Relaxed structures from a DFT study of SiH3SiH2SiH2 adsorbed on Si-terminated TaSi2(10-12) precovered with 9.2 Cl per nm²

They can include metastable forms and reference structures, such as a clean host or a free molecule. Learned potentials proposed many of the starting structures, and made any amorphous part.

A slab (Cl14H7Si63Ta27), relaxed in rev-vdW-DF2 with the first 45 atoms held:
111
Lattice="14.3049 0 0 -4.6427 10.6756 0 0 0 27.5" pbc="T T F"
Si 10.787 1.638 6
Si 6.519 2.264 6.038
Si -0.298 5.197 6
Si 9.74 5.822 6.038
Si 2.923 8.755 6
Si -1.344 9.381 6.038
Si 13.721 0.529 6.488
Si 2.636 4.087 6.488
Si 5.857 7.646 6.488
Ta 8.317 0.564 6.88
Si 4.068 1.101 6.86
Ta 11.538 4.123 6.88
Si 7.289 4.66 6.86
Ta 0.454 7.681 6.88
Si 10.509 8.218 6.86
Ta 0.257 3.004 7.31
Ta 3.478 6.563 7.31
Ta 6.698 10.121 7.31
Ta 1.67 0.107 7.74
Ta 4.891 3.665 7.74
Ta 8.112 7.224 7.74
Si 9.069 3.049 7.759
Si -2.015 6.607 7.759
Si 1.205 10.166 7.759
Si 12.182 1.921 8.132
Si 1.098 5.48 8.132
Si 4.319 9.038 8.132
Si 6.761 2.045 8.581
Si 2.493 2.671 8.62
Si 9.981 5.604 8.581
Si 5.714 6.229 8.62
Si -1.103 9.162 8.581
Si 8.935 9.788 8.62
Si 9.695 0.936 9.069
Si -1.389 4.494 9.069
Si 1.831 8.053 9.069
Si 0.042 1.508 9.442
Si 3.263 5.067 9.442
Si 6.483 8.625 9.442
Ta 4.291 0.971 9.461
Ta 7.512 4.53 9.461
Ta 10.733 8.088 9.461
Ta 10.536 3.411 9.891
Ta -0.548 6.97 9.891
Ta 2.672 10.528 9.891
Ta 11.96 0.49 10.315
Si 5.052 3.442 10.305
Ta 0.857 4.075 10.296
Ta 4.09 7.61 10.321
Si -2.788 10.574 10.342
Si 8.28 7.04 10.358
Si 8.149 2.307 10.657
Si 11.364 5.881 10.679
Si 0.306 9.45 10.682
Si 2.699 2.434 11.117
Si 5.901 5.982 11.232
Si 1.701 6.645 11.199
Si 4.917 10.229 11.238
Si 12.816 3.128 11.308
Si 9.172 9.544 11.267
Si 8.877 4.925 11.62
Si 5.684 1.34 11.68
Si -2.252 8.51 11.804
Ta 3.476 4.875 11.971
Si -0.815 5.464 12.039
Ta 6.713 8.499 11.953
Ta 0.339 1.433 12.06
Si 10.212 2.029 12.132
Si 2.453 9.02 12.136
Ta 6.548 3.758 12.402
Ta 3.384 0.223 12.466
Ta 9.737 7.256 12.564
Ta 7.917 0.917 12.832
Ta 11.1 4.542 12.829
Ta 0.089 8.031 12.779
Si 12.14 0.983 12.85
Si 4.433 7.719 12.864
Si 4.157 2.66 13.165
Si 1.175 5.332 13.187
Si 7.273 6.314 13.331
Si -3.635 10.03 13.312
Si 8.838 3.321 13.626
Si -2.114 6.804 13.595
Si 1.786 3.105 13.657
Si 1.083 10.332 13.724
Si 4.489 9.717 14.042
Cl 4.055 6.03 14.183
Cl 6.853 9.801 14.219
Si -0.689 1.941 14.354
Cl 9.751 5.606 14.713
Cl 9.602 8.714 14.704
H 7.594 1.019 14.763
Cl 5.567 3.238 14.804
Cl 1.143 6.92 14.832
Cl 12.506 3.738 14.928
Cl -2.076 10.447 14.892
Cl 6.887 6.549 15.423
Si 8.728 1.973 15.453
H 10.028 1.271 15.714
Cl -1.936 7.15 15.664
Cl 2.003 3.205 15.788
Cl 0.97 10.264 15.847
Cl 4.268 9.091 16.038
Cl 13.639 1.03 16.211
H 6.35 2.826 17.5
Si 7.784 2.429 17.563
H 8.591 3.601 18.039
H 2.628 10.143 18.674
H 9.585 0.201 18.916
Si 8.155 0.618 19.012
H 7.873 1.062 20.41

A slab (Cl14H7Si63Ta27), relaxed in rev-vdW-DF2 with the first 45 atoms held:
111
Lattice="14.3049 0 0 -4.6427 10.6756 0 0 0 27.5" pbc="T T F"
Si 10.787 1.638 6
Si 6.519 2.264 6.038
Si -0.298 5.197 6
Si 9.74 5.822 6.038
Si 2.923 8.755 6
Si -1.344 9.381 6.038
Si 13.721 0.529 6.488
Si 2.636 4.087 6.488
Si 5.857 7.646 6.488
Ta 8.317 0.564 6.88
Si 4.068 1.101 6.86
Ta 11.538 4.123 6.88
Si 7.289 4.66 6.86
Ta 0.454 7.681 6.88
Si 10.509 8.218 6.86
Ta 0.257 3.004 7.31
Ta 3.478 6.563 7.31
Ta 6.698 10.121 7.31
Ta 1.67 0.107 7.74
Ta 4.891 3.665 7.74
Ta 8.112 7.224 7.74
Si 9.069 3.049 7.759
Si -2.015 6.607 7.759
Si 1.205 10.166 7.759
Si 12.182 1.921 8.132
Si 1.098 5.48 8.132
Si 4.319 9.038 8.132
Si 6.761 2.045 8.581
Si 2.493 2.671 8.62
Si 9.981 5.604 8.581
Si 5.714 6.229 8.62
Si -1.103 9.162 8.581
Si 8.935 9.788 8.62
Si 9.695 0.936 9.069
Si -1.389 4.494 9.069
Si 1.831 8.053 9.069
Si 0.042 1.508 9.442
Si 3.263 5.067 9.442
Si 6.483 8.625 9.442
Ta 4.291 0.971 9.461
Ta 7.512 4.53 9.461
Ta 10.733 8.088 9.461
Ta 10.536 3.411 9.891
Ta -0.548 6.97 9.891
Ta 2.672 10.528 9.891
Ta 11.96 0.49 10.315
Si 5.052 3.442 10.305
Ta 0.857 4.075 10.296
Ta 4.089 7.611 10.321
Si -2.788 10.573 10.342
Si 8.28 7.04 10.358
Si 8.149 2.307 10.657
Si 11.364 5.881 10.679
Si 0.306 9.45 10.682
Si 2.699 2.434 11.116
Si 5.9 5.982 11.232
Si 1.701 6.645 11.199
Si 4.917 10.229 11.238
Si 12.817 3.127 11.308
Si 9.172 9.544 11.267
Si 8.876 4.925 11.62
Si 5.684 1.34 11.68
Si -2.252 8.51 11.804
Ta 3.475 4.875 11.971
Si -0.815 5.464 12.039
Ta 6.713 8.499 11.953
Ta 0.339 1.433 12.061
Si 10.212 2.029 12.132
Si 2.453 9.02 12.135
Ta 6.548 3.758 12.402
Ta 3.383 0.223 12.466
Ta 9.737 7.256 12.564
Ta 7.917 0.917 12.832
Ta 11.1 4.542 12.829
Ta 0.088 8.031 12.779
Si 12.14 0.981 12.851
Si 4.433 7.72 12.865
Si 4.157 2.66 13.164
Si 1.175 5.332 13.188
Si 7.273 6.314 13.331
Si -3.635 10.029 13.312
Si 8.838 3.32 13.626
Si -2.114 6.804 13.595
Si 1.786 3.105 13.655
Si 1.083 10.332 13.723
Si 4.487 9.717 14.044
Cl 4.055 6.03 14.183
Cl 6.851 9.8 14.219
Si -0.69 1.939 14.354
Cl 9.751 5.605 14.713
Cl 9.601 8.714 14.704
H 7.594 1.021 14.765
Cl 5.566 3.237 14.804
Cl 1.143 6.921 14.832
Cl 12.504 3.737 14.928
Cl -2.077 10.446 14.892
Cl 6.887 6.547 15.423
Si 8.727 1.975 15.455
H 10.025 1.271 15.718
Cl -1.936 7.149 15.664
Cl 2.002 3.203 15.787
Cl 0.968 10.264 15.845
Cl 4.269 9.091 16.04
Cl 13.637 1.028 16.211
H 6.364 2.875 17.498
Si 7.784 2.431 17.566
H 8.624 3.573 18.055
H 2.559 10.141 18.636
H 9.514 0.171 18.954
Si 8.087 0.603 19.009
H 7.766 1.042 20.401

A slab (Cl14H7Si63Ta27), relaxed in rev-vdW-DF2 with the first 45 atoms held:
111
Lattice="14.3049 0 0 -4.6427 10.6756 0 0 0 27.5" pbc="T T F"
Si 10.787 1.638 6
Si 6.519 2.264 6.038
Si -0.298 5.197 6
Si 9.74 5.822 6.038
Si 2.923 8.755 6
Si -1.344 9.381 6.038
Si 13.721 0.529 6.488
Si 2.636 4.087 6.488
Si 5.857 7.646 6.488
Ta 8.317 0.564 6.88
Si 4.068 1.101 6.86
Ta 11.538 4.123 6.88
Si 7.289 4.66 6.86
Ta 0.454 7.681 6.88
Si 10.509 8.218 6.86
Ta 0.257 3.004 7.31
Ta 3.478 6.563 7.31
Ta 6.698 10.121 7.31
Ta 1.67 0.107 7.74
Ta 4.891 3.665 7.74
Ta 8.112 7.224 7.74
Si 9.069 3.049 7.759
Si -2.015 6.607 7.759
Si 1.205 10.166 7.759
Si 12.182 1.921 8.132
Si 1.098 5.48 8.132
Si 4.319 9.038 8.132
Si 6.761 2.045 8.581
Si 2.493 2.671 8.62
Si 9.981 5.604 8.581
Si 5.714 6.229 8.62
Si -1.103 9.162 8.581
Si 8.935 9.788 8.62
Si 9.695 0.936 9.069
Si -1.389 4.494 9.069
Si 1.831 8.053 9.069
Si 0.042 1.508 9.442
Si 3.263 5.067 9.442
Si 6.483 8.625 9.442
Ta 4.291 0.971 9.461
Ta 7.512 4.53 9.461
Ta 10.733 8.088 9.461
Ta 10.536 3.411 9.891
Ta -0.548 6.97 9.891
Ta 2.672 10.528 9.891
Ta 11.948 0.524 10.285
Si 5.055 3.442 10.303
Ta 0.852 4.069 10.287
Si 8.259 7.04 10.301
Si -2.795 10.571 10.329
Ta 4.086 7.642 10.357
Si 8.186 2.289 10.714
Si 11.354 5.879 10.672
Si 0.311 9.447 10.693
Si 2.699 2.434 11.113
Si 1.712 6.655 11.209
Si 9.148 9.615 11.231
Si 12.79 3.058 11.33
Si 5.858 5.984 11.259
Si 4.904 10.197 11.257
Si 8.908 4.948 11.64
Si 5.727 1.324 11.732
Si -2.222 8.513 11.767
Ta 6.768 8.526 11.921
Ta 0.349 1.41 12.004
Ta 3.467 4.867 11.975
Si -0.862 5.453 12.03
Si 10.345 1.98 12.139
Si 2.482 9.019 12.132
Ta 3.365 0.228 12.429
Ta 6.544 3.762 12.398
Ta 9.735 7.366 12.373
Ta 11.095 4.486 12.847
Ta 0.06 7.986 12.794
Ta 7.98 0.849 12.924
Si 11.761 0.242 12.964
Si 1.149 5.268 13.129
Si 4.545 8.021 13.064
Si 4.151 2.667 13.184
Si 7.34 6.306 13.231
Si -3.699 9.943 13.252
Si 8.771 3.358 13.605
Si -2.244 6.776 13.608
Si 1.761 3.008 13.669
Si 1.024 10.311 13.675
Cl 4.034 6.084 14.104
Si 13.361 1.536 14.19
Cl 9.393 8.618 14.6
Si 4.113 9.645 14.717
Cl 5.566 3.307 14.789
Cl 12.485 3.474 14.791
Cl 1.006 6.802 14.831
Cl -2.149 10.27 14.82
Cl 9.704 4.812 15.025
Cl 8.494 1.917 15.273
Cl 6.991 6.514 15.306
Cl 5.473 0.09 15.735
Cl -2.151 7.008 15.701
Cl 5.97 10.023 15.735
Cl 1.94 3.171 15.779
Cl 13.671 0.871 16.127
H 1.825 8.349 16.806
Si 3.246 8.792 16.785
H 4.403 5.805 17.063
H 3.354 10.01 17.653
Si 4.474 7.085 17.834
H 5.906 7.457 18.043
H 1.97 6.389 19.655
Si 3.394 6.772 19.896
H 4.053 5.694 20.692
H 3.419 8.038 20.688

A slab (Cl14H7Si63Ta27), relaxed in rev-vdW-DF2 with the first 45 atoms held:
111
Lattice="14.3049 0 0 -4.6427 10.6756 0 0 0 27.5" pbc="T T F"
Si 10.787 1.638 6
Si 6.519 2.264 6.038
Si -0.298 5.197 6
Si 9.74 5.822 6.038
Si 2.923 8.755 6
Si -1.344 9.381 6.038
Si 13.721 0.529 6.488
Si 2.636 4.087 6.488
Si 5.857 7.646 6.488
Ta 8.317 0.564 6.88
Si 4.068 1.101 6.86
Ta 11.538 4.123 6.88
Si 7.289 4.66 6.86
Ta 0.454 7.681 6.88
Si 10.509 8.218 6.86
Ta 0.257 3.004 7.31
Ta 3.478 6.563 7.31
Ta 6.698 10.121 7.31
Ta 1.67 0.107 7.74
Ta 4.891 3.665 7.74
Ta 8.112 7.224 7.74
Si 9.069 3.049 7.759
Si -2.015 6.607 7.759
Si 1.205 10.166 7.759
Si 12.182 1.921 8.132
Si 1.098 5.48 8.132
Si 4.319 9.038 8.132
Si 6.761 2.045 8.581
Si 2.493 2.671 8.62
Si 9.981 5.604 8.581
Si 5.714 6.229 8.62
Si -1.103 9.162 8.581
Si 8.935 9.788 8.62
Si 9.695 0.936 9.069
Si -1.389 4.494 9.069
Si 1.831 8.053 9.069
Si 0.042 1.508 9.442
Si 3.263 5.067 9.442
Si 6.483 8.625 9.442
Ta 4.291 0.971 9.461
Ta 7.512 4.53 9.461
Ta 10.733 8.088 9.461
Ta 10.536 3.411 9.891
Ta -0.548 6.97 9.891
Ta 2.672 10.528 9.891
Ta 11.949 0.511 10.29
Si 5.057 3.483 10.345
Ta 0.869 4.083 10.256
Si 8.277 7.031 10.31
Ta 4.093 7.635 10.322
Si -2.813 10.553 10.305
Si 8.174 2.291 10.708
Si 11.405 5.875 10.675
Si 0.318 9.421 10.665
Si 2.658 2.446 11.242
Si 1.713 6.638 11.2
Si 9.147 9.551 11.199
Si 4.901 10.237 11.155
Si 12.771 3.068 11.275
Si 5.869 5.998 11.31
Si 8.908 4.934 11.646
Si 5.73 1.366 11.711
Si -2.196 8.477 11.776
Ta 6.728 8.589 11.925
Ta 0.256 1.35 11.978
Si 10.341 1.973 12.091
Ta 3.445 4.936 12.075
Si -0.728 5.417 12.144
Si 2.523 9.016 12.136
Ta 3.348 0.207 12.342
Ta 9.77 7.347 12.388
Ta 6.554 3.767 12.485
Si 1.048 3.691 12.808
Ta 11.123 4.498 12.815
Ta 0.097 7.979 12.818
Si 11.937 0.398 12.939
Ta 8 0.871 12.948
Si 4.482 7.715 12.908
Si 7.392 6.412 13.195
Si -3.672 9.93 13.226
Si 4.069 2.68 13.257
Si 0.932 10.301 13.439
Si 8.865 3.342 13.604
Si -2.184 6.766 13.666
Si 1.313 5.8 13.761
Si 5.246 9.892 13.786
H 3.893 4.814 13.95
Si 13.526 1.673 14.234
Si 3.822 6.315 14.617
H 2.402 6.939 14.629
Cl 9.413 8.674 14.594
Cl 12.345 3.418 14.828
Cl -2.134 10.295 14.773
Cl 6.285 3.821 14.93
Cl 9.627 4.944 14.939
Cl 6.506 0.512 15.109
Cl 9.157 1.903 15.222
Cl 7.007 6.775 15.234
Cl 3.406 2.592 15.262
Cl 0.451 8.34 15.255
Cl 0.891 5.094 15.743
Cl -2.313 6.886 15.763
Cl 5.521 9.592 15.864
Cl -0.383 1.047 16.163
Si 4.055 6.049 16.98
H 3.62 4.66 17.296
H 5.484 6.214 17.361
H 2.793 8.978 17.358
Si 2.725 7.668 18.061
H 1.315 7.206 18.179
H 3.319 7.816 19.425

A slab (Cl14H7Si63Ta27), relaxed in rev-vdW-DF2 with the first 45 atoms held:
111
Lattice="14.3049 0 0 -4.6427 10.6756 0 0 0 27.5" pbc="T T F"
Si 10.787 1.638 6
Si 6.519 2.264 6.038
Si -0.298 5.197 6
Si 9.74 5.822 6.038
Si 2.923 8.755 6
Si -1.344 9.381 6.038
Si 13.721 0.529 6.488
Si 2.636 4.087 6.488
Si 5.857 7.646 6.488
Ta 8.317 0.564 6.88
Si 4.068 1.101 6.86
Ta 11.538 4.123 6.88
Si 7.289 4.66 6.86
Ta 0.454 7.681 6.88
Si 10.509 8.218 6.86
Ta 0.257 3.004 7.31
Ta 3.478 6.563 7.31
Ta 6.698 10.121 7.31
Ta 1.67 0.107 7.74
Ta 4.891 3.665 7.74
Ta 8.112 7.224 7.74
Si 9.069 3.049 7.759
Si -2.015 6.607 7.759
Si 1.205 10.166 7.759
Si 12.182 1.921 8.132
Si 1.098 5.48 8.132
Si 4.319 9.038 8.132
Si 6.761 2.045 8.581
Si 2.493 2.671 8.62
Si 9.981 5.604 8.581
Si 5.714 6.229 8.62
Si -1.103 9.162 8.581
Si 8.935 9.788 8.62
Si 9.695 0.936 9.069
Si -1.389 4.494 9.069
Si 1.831 8.053 9.069
Si 0.042 1.508 9.442
Si 3.263 5.067 9.442
Si 6.483 8.625 9.442
Ta 4.291 0.971 9.461
Ta 7.512 4.53 9.461
Ta 10.733 8.088 9.461
Ta 10.536 3.411 9.891
Ta -0.548 6.97 9.891
Ta 2.672 10.528 9.891
Ta 11.957 0.521 10.281
Si 5.053 3.438 10.306
Ta 0.855 4.077 10.284
Si 8.281 7.037 10.343
Ta 4.088 7.627 10.329
Si -2.794 10.57 10.333
Si 8.186 2.285 10.703
Si 11.36 5.879 10.674
Si 0.306 9.451 10.681
Si 2.678 2.424 11.111
Si 1.704 6.658 11.209
Si 9.176 9.578 11.242
Si 12.788 3.073 11.327
Si 5.853 5.978 11.266
Si 4.915 10.231 11.257
Si 8.873 4.913 11.629
Si 5.702 1.324 11.71
Si -2.263 8.51 11.799
Ta 6.768 8.539 11.944
Ta 0.321 1.418 12.011
Ta 3.451 4.873 11.969
Si -0.844 5.442 12.033
Si 2.466 9.025 12.137
Si 10.382 1.959 12.159
Ta 3.377 0.211 12.437
Ta 6.546 3.738 12.388
Ta 9.713 7.28 12.552
Ta 11.082 4.54 12.826
Ta 0.072 8.029 12.784
Si 11.931 0.28 12.911
Ta 7.946 0.874 12.909
Si 4.495 7.962 12.952
Si 4.138 2.663 13.152
Si 1.147 5.312 13.17
Si 7.292 6.287 13.277
Si -3.685 10.017 13.296
Si 8.895 3.242 13.57
Si -2.135 6.804 13.598
Si 1.73 3.065 13.652
Si 1.072 10.334 13.735
Cl 4.002 6.12 14.092
Si 13.369 1.686 14.205
Si 4.549 9.784 14.528
Cl 9.389 8.778 14.647
Cl 9.732 5.645 14.683
H 7.485 1.143 14.844
Cl 5.536 3.296 14.787
Cl 1.055 6.835 14.831
Cl -2.158 10.384 14.842
Cl 12.319 3.521 14.863
Cl 6.826 6.543 15.329
Si 8.519 2.166 15.549
Cl -1.999 7.172 15.665
Cl 6.321 9.873 15.682
Cl 2.007 3.192 15.759
Cl 0.726 10.499 15.821
Cl 3.435 8.834 16.049
Cl 13.722 1.024 16.136
H 9.692 1.398 16.054
H 7.002 4.479 17.17
Si 7.508 3.108 17.46
H 4.564 1.943 17.903
H 8.725 3.237 18.328
Si 5.877 1.865 18.603
H 6.299 0.445 18.77
H 5.749 2.497 19.951

A slab (Cl14Si60Ta27), relaxed in rev-vdW-DF2 with the first 45 atoms held:
101
Lattice="14.3049 0 0 -4.6427 10.6756 0 0 0 27.5" pbc="T T F"
Si 10.787 1.638 6
Si 6.519 2.264 6.038
Si -0.298 5.197 6
Si 9.74 5.822 6.038
Si 2.923 8.755 6
Si -1.344 9.381 6.038
Si 13.721 0.529 6.488
Si 2.636 4.087 6.488
Si 5.857 7.646 6.488
Ta 8.317 0.564 6.88
Si 4.068 1.101 6.86
Ta 11.538 4.123 6.88
Si 7.289 4.66 6.86
Ta 0.454 7.681 6.88
Si 10.509 8.218 6.86
Ta 0.257 3.004 7.31
Ta 3.478 6.563 7.31
Ta 6.698 10.121 7.31
Ta 1.67 0.107 7.74
Ta 4.891 3.665 7.74
Ta 8.112 7.224 7.74
Si 9.069 3.049 7.759
Si -2.015 6.607 7.759
Si 1.205 10.166 7.759
Si 12.182 1.921 8.132
Si 1.098 5.48 8.132
Si 4.319 9.038 8.132
Si 6.761 2.045 8.581
Si 2.493 2.671 8.62
Si 9.981 5.604 8.581
Si 5.714 6.229 8.62
Si -1.103 9.162 8.581
Si 8.935 9.788 8.62
Si 9.695 0.936 9.069
Si -1.389 4.494 9.069
Si 1.831 8.053 9.069
Si 0.042 1.508 9.442
Si 3.263 5.067 9.442
Si 6.483 8.625 9.442
Ta 4.291 0.971 9.461
Ta 7.512 4.53 9.461
Ta 10.733 8.088 9.461
Ta 10.536 3.411 9.891
Ta -0.548 6.97 9.891
Ta 2.672 10.528 9.891
Ta 11.945 0.502 10.3
Si 5.074 3.47 10.324
Ta 0.873 4.095 10.292
Si 8.278 7.04 10.317
Ta 4.089 7.637 10.282
Si -2.815 10.556 10.31
Si 8.17 2.286 10.705
Si 11.417 5.874 10.681
Si 0.326 9.421 10.676
Si 1.705 6.629 11.129
Si 9.126 9.565 11.245
Si 4.891 10.218 11.159
Si 2.662 2.456 11.265
Si 12.767 3.064 11.284
Si 5.884 6.013 11.302
Si 5.709 1.375 11.73
Si 8.903 4.936 11.66
Si -2.178 8.48 11.792
Ta 0.281 1.385 11.979
Ta 3.505 4.959 11.954
Ta 6.686 8.56 11.958
Si 10.352 1.96 12.096
Si -0.69 5.447 12.175
Si 2.56 9.006 12.189
Ta 3.35 0.215 12.348
Ta 9.779 7.348 12.393
Ta 6.543 3.787 12.496
Ta 11.125 4.499 12.819
Ta 0.15 7.971 12.841
Ta 7.978 0.877 12.93
Si 1.124 3.852 12.904
Si 4.282 7.339 12.892
Si 11.854 0.316 12.991
Si 7.378 6.385 13.225
Si -3.665 9.958 13.238
Si 4.081 2.766 13.259
Si 0.933 10.304 13.456
Si 8.876 3.312 13.607
Si 1.87 6.09 13.704
Si -2.146 6.757 13.673
Si 4.882 9.565 13.72
Si 13.47 1.623 14.218
Cl 9.482 8.641 14.617
Cl 12.404 3.451 14.822
Cl -2.117 10.361 14.782
Cl 6.353 3.817 14.923
Cl 9.612 4.9 14.958
Cl 6.47 0.578 15.102
Cl 9.222 1.797 15.164
Cl 6.893 6.82 15.218
Cl 3.436 2.686 15.251
Cl 0.414 8.378 15.259
Cl 2.386 5.864 15.713
Cl -2.239 6.799 15.77
Cl 4.947 9.336 15.808
Cl -0.43 1.011 16.153
